Simulation summary

r²SCAN predicts that orthorhombic BaAg2ZnIn (Imm2, no. 44) has a mean atoms-in-molecules (AIM) basin volume for Ba of 27.7 Å3, a mean atoms-in-molecules (AIM) basin volume for Ag of 25.2 Å3, a mean atoms-in-molecules (AIM) basin volume for Zn of 20.4 Å3 and a mean atoms-in-molecules (AIM) basin volume for In of 26.1 Å3.
r²SCAN+rVV10 predicts that hexagonal Te (P63mc, no. 186) has a mean atoms-in-molecules (AIM) basin volume for Te of 33.6 Å3.
r²SCAN+rVV10 predicts that triclinic C16H30N2NiO10 (P-1, no. 2) has a mean atoms-in-molecules (AIM) basin volume for N of 8.3 Å3, a mean atoms-in-molecules (AIM) basin volume for H of 5.4 Å3, a mean atoms-in-molecules (AIM) basin volume for Ni of 8.9 Å3, a mean atoms-in-molecules (AIM) basin volume for C of 7.6 Å3 and a mean atoms-in-molecules (AIM) basin volume for O of 15.7 Å3.
r²SCAN+rVV10 gives tetragonal Ba2Ga (I4/mmm, no. 139) a mean atoms-in-molecules (AIM) basin volume for Ba of 40.2 Å3 and a mean atoms-in-molecules (AIM) basin volume for Ga of 47.5 Å3.
r²SCAN+rVV10 gives triclinic C14H21NO2S (P1, no. 1) a mean atoms-in-molecules (AIM) basin volume for C of 9.6 Å3, a mean atoms-in-molecules (AIM) basin volume for H of 6.7 Å3, a mean atoms-in-molecules (AIM) basin volume for O of 18.3 Å3, a mean atoms-in-molecules (AIM) basin volume for N of 13.5 Å3 and a mean atoms-in-molecules (AIM) basin volume for S of 5.5 Å3.
r²SCAN predicts that triclinic V9S8 (P1, no. 1) has a mean atoms-in-molecules (AIM) basin volume for V of 10.7 Å3 and a mean atoms-in-molecules (AIM) basin volume for S of 23.1 Å3.
r²SCAN predicts that hexagonal Hf2Mo3Si (P63/mmc, no. 194) has a mean atoms-in-molecules (AIM) basin volume for Hf of 14.8 Å3, a mean atoms-in-molecules (AIM) basin volume for Mo of 18.5 Å3 and a mean atoms-in-molecules (AIM) basin volume for Si of 17.7 Å3.
r²SCAN gives cubic NbVMo2 (Fm-3m, no. 225) a mean atoms-in-molecules (AIM) basin volume for Nb of 14.7 Å3, a mean atoms-in-molecules (AIM) basin volume for V of 11.2 Å3 and a mean atoms-in-molecules (AIM) basin volume for Mo of 18.1 Å3.